Calculated properties

the reaction SiHCl3* → SiCl3* + H* on Si-terminated MnP-type RhSi(011) (axes b < a < c) precovered with 7.6 Cl per nm², 1.58 nm² cell by rev-vdW-DF2 (remark: this method missed its lab check on clean surfaces' barriers; the layer rearranges into a higher form than its reference, and a lower one may exist) → activation barrier from the adsorbed reactant 0.97 eV, energy of the transition state relative to the gas-phase reactant 0.65 eV
surface-hydroxylated α-Al2O3(0001) with bridge-bonded OH at an areal density of 15.3 nm⁻², band of the Ti-O stretch of O bonded to two Al and Ti (mixed with the Al-O stretch of O bonded to two Al and Ti; one mode per cell) at the reacting site after the step O-SiMe3* + TiCl4 → O-TiCl3* + SiMe3Cl (earlier: SiMe3(NMe2) binds at O-H and loses NMe2 as HNMe2), 1.4 nm² cell by rev-vdW-DF2 (remark: such values missed their lab check in r2SCAN+rVV10; the product may have lower forms) → harmonic wavenumber 750 cm-1
ZrCp(NMe2)3 adsorbed on aminated monoclinic HfO2(001), with 3.8 bridging NH2 and 3.8 bridging OH per nm², coverage 0.95 per nm², intact by HSE06-D3//r2SCAN+rVV10 (remark: not checked against measurements; the surface is metastable, as it has a lower form) → adsorption energy (negative if bound) -1.29 eV
TS2 for the aqueous H2O2 oxidation of the Si-Si bond in the Si(SiH3)(OH)2-SiH3 silicon cluster, 6 further explicit waters, etchant at 1 mol/L, multistep oxidation; at this point: Si-O forms, Si-Si breaks, O-O breaks and H transfer by ωB97M-V/SMD//B3LYP-D4 → Si-Si Wiberg bond order (bond to the leaving group) 0.70, intrinsic atomic orbital charge on the central Si 1.26 e, intrinsic atomic orbital charge on the leaving Si 0.28 e
a-InGaZnO (In:Ga:Zn = 1:1:2), Zn atom (bonded to 5 O at 1.97 to 2.31 Å), defect-free, quenched sample 8 by HSE06 on r2SCAN geometries (remark: such values missed their lab check; a learned potential made the glass) → quadrupole coupling C_Q of ⁶⁷Zn -20.0 MHz
orthorhombic molybdenum mononitride in Pnma, Ga substituting for N (Ga_N) by RPBE on r2SCAN geometries (remark: not checked against measurements; the perfect host can distort, which makes this less sure) → solution energy (against bulk Ga and N2) 4.70 eV
the gas-phase protolysis Sn(CH3)4 + HBr → Sn(CH3)3Br + CH4 by ωB97M-V//ωB97X-D3(BJ) (remark: this method missed its lab check on activation energies) → activation enthalpy at 298 K (from separated reactants, singlet path) 76.1 kJ/mol
tetragonal P4mm PbZr0.5Ti0.5O3(001) ferroelectric capacitor with Ir(001) electrodes under short-circuit boundary conditions, 16 cation planes thick, ending in (Zr,Ti)O2 below and PbO above, ordered alloy, fcc Ir strained to fit the film, abrupt single-domain model, at the top electrode by r2SCAN+rVV10 (remark: this method missed its lab check; a band edge is near the Fermi level in r2SCAN+rVV10, so carriers may spill into the film; includes any change in the interface's bonding) → change in the electron barrier on polarization switching (pointing away from the electrode minus toward it) 0.04 eV, effective screening length 0.002 Å
slab model of the tetragonal Hf0.5Zr0.5O2 (100) surface (P42/nmc, free-standing, 8 cation layers), indexed on a 3.6 × 3.6 × 5.2 Å cell, Hf and Zr in alternate planes, with 3 HCl taken up on each face per 37 Å² cell by one-shot HSE06 on r2SCAN+rVV10 orbitals and geometries (remark: not checked against measurements; the bare film is only metastable) → energy change from the bare film (per HCl taken up, negative if favorable) -1.406 eV
non-crystalline SiO2 having 1.4 free OH groups per nm² of surface, one impact of a neutral 25 eV Kr atom, incident along the normal, aimed at a point 0.1 Å from the highest Si atom, on a line that passes 1.28 Å from O at the top and 1.96 Å from H 0.1 Å above the top, slab at 0 K, at the moment of the greatest force on the projectile by r2SCAN+rVV10 on r2SCAN geometries (remark: not checked against measurements; one trajectory, not a mean; a learned potential made the glass) → potential energy (relative to the slab at rest and the projectile far away) 10.63 eV
F at the Σ9 symmetric tilt grain boundary with [1-10] tilt axis and (114) habit plane in fcc Cu, substituting for Cu 1.3 Å from the boundary plane, one solute atom per 1.08 nm² by r2SCAN (remark: this method missed its lab check) → segregation energy from a substitutional site in bulk Cu (negative if bound) -0.37 eV
fluorinated wurtzite ZnO(10-10), with 11.9 F per nm², surface Zn atom (bonded to 2 F and 2 O, and to Cl of the adsorbate; 1.3 Å below the adsorbate-free surface's top heavy atom) beside reacted TiCl4 (split into Cl3Ti (on F, O and Zn) and Cl (on Zn)), coverage 0.75 per nm² by HSE06 ΔSCF on r2SCAN+rVV10 geometries (remark: its lab check passed, but had no case like this; the surface is metastable, as it has a lower form; its calibration, in a metal, may not carry over; other products may be lower) → core-level Zn 2p3/2 binding energy (from the vacuum level of the adsorbate-free surface, calibrated to one measured line) 1028.80 eV
wurtzite GaN in P63mc, interstitial Fe, charge +2, 4 unpaired electrons, no free-carrier scattering, 1e20 defects/cm³ by PBEsol (partly with r2SCAN force constants) + T-matrix and Boltzmann transport (remark: the same calculation in r2SCAN missed its lab check on dopants that give free carriers; the defect's scattering is probably a little low; leaves out scattering by the defect's spin or reorientation) → mean phonon-defect scattering rate from the force-constant change alone (1 THz) 0.13 ns⁻¹, mean phonon-defect scattering rate from the force-constant change alone (1.5 THz) 0.83 ns⁻¹, mean phonon-defect scattering rate from the force-constant change alone (2 THz) 3.7 ns⁻¹, mean phonon-defect scattering rate from the force-constant change alone (3 THz) 46 ns⁻¹, mean phonon-defect scattering rate from the force-constant change alone (4 THz) 150 ns⁻¹, mean phonon-defect scattering rate from the force-constant change alone (6 THz) 120 ns⁻¹
Br-covered Pd(111) at a coverage of 3.8 Br atoms/nm², starting from the clean surface, 0.79 nm² cell by r2SCAN+rVV10 (remark: its electronic state is in doubt; r2SCAN+rVV10's magnetism here may be an artefact) → mean Bader charge before the modification (surface Pd bonded to 1 Br of the added atoms) -0.04 e, mean Bader charge after the modification (surface Pd bonded to 1 Br of the added atoms) 0.07 e, mean length of the intact back bonds to Pd before the modification (surface Pd bonded to 1 Br of the added atoms) 2.754 Å, mean length of the intact back bonds to Pd after the modification (surface Pd bonded to 1 Br of the added atoms) 2.753 Å
the reaction CH3CH(CH3)OH* → CH3CH(CH3)O* + H* on Mo(110) precovered with 4.5 N(CH3)2 per nm², 1.12 nm² cell by harmonic transition-state theory on RPBE//rev-vdW-DF2 (remark: the layer rearranges into a higher form than its reference, and a lower one may exist; may be too fast, as any rise to the separated fragments isn't counted; the reactant is unbound in this method, so this means little) → log10 of the forward rate constant in s⁻¹ (200 °C) -5.1, log10 of the forward rate constant in s⁻¹ (300 °C) -2.3, log10 of the forward rate constant in s⁻¹ (400 °C) -0.4
ZB gallium(III) arsenide, Os substituting for Ga (Os_Ga), charge 0, spin 1/2, about C3v symmetry, nucleus: As with 1 Os at 2.40 Å and 3 Ga at 2.46 Å, 2.4 Å from the atom with the most spin by DD-PBE0 on HSE06 geometries (remark: sensitive to the k-mesh; the isotropic part lacks core polarization) → isotropic ⁷⁵As hyperfine coupling a 111 MHz, axial ⁷⁵As hyperfine coupling b (A∥ = a + 2b) 20.4 MHz
monoclinic zirconium oxide, Ca-Ta pair (Ca_Zr–Ta_Zr), charge 0, spin 1/2, about C1 symmetry, nucleus: O with 3 Zr at 2.06 to 2.23 Å, 2.61 Å from the atom with the most spin by HSE06 (remark: this charge is never the stable one) → net p spin on the atom (in its PAW sphere) 0.064 electrons
uncharged aqueous species [Ba(C5H7O2)(OH)(H2O)7], distorted bicapped square antiprismatic, singlet, ligand bound by 2 carbonyl O; ligand, in any protonation state: acetylacetonate by B3LYP-D4/C-PCM with no outer waters → shortest bond length from Ba to the ligand's carbonyl O 2.695 Å, longest bond length from Ba to the ligand's carbonyl O 2.816 Å, shortest bond length from Ba to water 2.840 Å, longest bond length from Ba to water 2.953 Å, bond length from Ba to hydroxide 3.362 Å
gaseous Mo((CH3)3CNH)Br3 by PBE0-D3(BJ)//ωB97X-D3(BJ) (remark: the singlet is spin-contaminated, so the true gap may be twice this) → energy of the singlet relative to the triplet 30.7 kJ/mol
zinc-blende cadmium telluride, Cu substituting for Cd (Cu_Cd), charge -1, atom: Cd with 4 Te at 2.82 to 2.86 Å, 4.5 Å from the defect by HSE06 ΔSCF on r2SCAN geometries (remark: such values missed their lab check, which had only other elements) → core-level Cd 3d binding-energy shift (relative to the perfect crystal) -0.32 eV
β-silicon nitride in P6_3/m, C-C pair (C_Si–C_Si), net spin 0 μB at charge 0 and 1 μB at charge -1, in a metastable form at charge -1 by DD-r2SCAN (remark: one charge is never the lowest (negative U); the pair isn't bound at some charges; such barriers missed their lab check, and real ones can be far lower) → classical capture barrier from the configuration-coordinate curves (hole capture at charge -1) 1.67 eV, Marcus capture barrier (hole capture at charge -1) 2.44 eV
amorphous Si40O70 cell representing SiOₓ at x = 1.75, one triplet O2 molecule, at one cell's lowest site, centred 3.19 Å from the nearest atom of the undisturbed glass, closest contact O to O 3.10 Å, at rest by r2SCAN+rVV10 (remark: the glass is a bond-switching model; the search can miss sites where the gas takes an electron or reacts) → harmonic wavenumber of the guest with the glass held still (highest mode) 1630 cm-1, harmonic wavenumber of the guest with the glass held still (2nd highest mode) 100 cm-1, harmonic wavenumber of the guest with the glass held still (3rd highest mode) 80 cm-1, harmonic wavenumber of the guest with the glass held still (4th highest mode) 60 cm-1, harmonic wavenumber of the guest with the glass held still (5th highest mode) 50 cm-1, harmonic wavenumber of the guest with the glass held still (6th highest mode) 40 cm-1
near-interface Ga dangling bond with three N back-bonds at SiO2 on both polar faces of GaN, 0.7 Å into the GaN from interface 1, the Ga face, (0001), of GaN against SiO2, total charge 0, reaction: among the atoms of Ga-F + H2O, a step that breaks Ga-O, Ga-F and O-H and forms Ga-O, Ga-O and F-H by r2SCAN (remark: one path at one site in one model; an end point may not be fully relaxed; may include a change elsewhere in the stack; the path dips below its end; not checked against measurements) → reaction energy (final less initial state) 1.35 eV
a Si dangling bond (backed by three Si) near the interface of HfO2 on Si(001), 0.6 Å into the Si from interface 1, the upper (001) face of Si against HfO2, total charge 0, reaction: Si-H + HF → Si-F + H2 by r2SCAN + harmonic transition-state theory (remark: one path at one site in one model; only H's modes are counted, with one too many at the saddle; no tunnelling; not checked against measurements) → kinetic isotope effect on the forward rate, hydrogen over deuterium (at 125 °C) 1.5, kinetic isotope effect on the forward rate, hydrogen over deuterium (at 400 °C) 1.2, kinetic isotope effect on the reverse rate, hydrogen over deuterium (at 125 °C) 1.1, kinetic isotope effect on the reverse rate, hydrogen over deuterium (at 400 °C) 1.1